Computed values

Compound, Symmetry, Case, Functional, Remark, CBM effective mass [m_0]
RbMgAuTe2, Cmme, -, PBEsol, doubtful, 0.35
ordered Sn₁.₅SiGe₀.₅N₄, Cm, -, r²SCAN, -, 0.25
Mg₂Zn₂Sn₃HgTe₈, C2, -, PBEsol, doubtful, 0.34
BaSrSbCl, R3m, -, HSE06, doubtful, 0.45
MgCd₃Zn₂Te₅S, Cm, -, PBEsol, -, 0.09
LaCu2InO4, P-3m1, -, r²SCAN, -, 0.48
TaMoReSe₆, Cm, -, r2SCAN+rVV10, -, 0.93
Ga₃TeSeS, Cm, "sheet, thickness 1 layer", rVV10, -, 0.17
RbTlZn2Sb2, P-3m1, -, MS-B86bl, -, 0.05
Zn4SbPN6, Cm, -, WC, -, 0.20
NaTl₂CrCl₆, P3̄m1, -, r2SCAN+rVV10, -, 1.72
Cu2AgTaSSe3, Cm, -, BEEF-vdW, -, 1.16
Ag₃PS₃, R3c, -, PBEsol, -, 0.44
SrSiV₂O₈, P3̄, -, PBEsol, doubtful, 3.43
ReSeTe, P-1, -, rev-vdW-DF2, -, 1.67
ordered Ba₀.₅Sr₀.₅ZrO₃, Imm2, -, PBEsol, -, 0.65
Hf5ZrS2Se10, P1, -, rev-vdW-DF2, doubtful, 0.45
GeSbTe, Pnna, "sheet, 2-layer-thick film", rVV10, -, 0.30
ordered CdS₀.₇₅Te₀.₁₂₅Se₀.₁₂₅, Pm, -, TM, -, 0.10
MgGa₂SeSTe₂, P1, -, GLLB-SC, -, 0.23
AcFBrI, R3m, "sheet, 1 layer", r2SCAN+D3(BJ)+SOC, -, 0.61
ordered Cs₀.₇₅Rb₀.₂₅SrSb, I4mm, -, r²SCAN, -, 0.25
Cd2TaNbO7, Cm, -, r²SCAN, -, 0.72
Mg₂Cd₄Se₂S₃Te, Cm, -, r²SCAN, -, 0.16
Bi₃GaO₆, P2₁/c, -, HSE06, doubtful, 1.24
Mg₂GeO₄ (magnesium orthogermanate), P3̄m1, -, r2SCAN+D3(BJ), -, 0.40
MgZn₂F₆, P3̄1m, -, vdW-DF3-opt2, -, 0.48
BSeS, P-1, -, rVV10, -, 1.74
HfTiSnS6, Cm, -, r2SCAN+D3(BJ), -, 0.70
ordered Cd₀.₂₅Hg₀.₂₅Zn₀.₅Se, Pm, -, mTASK, -, 0.14
VGeO₄, I4₁md, -, optB88-vdW+U, doubtful, 2.72
SnTeS₄, C2/m, -, r2SCAN+D3(BJ)-ATM+SOC, -, 0.51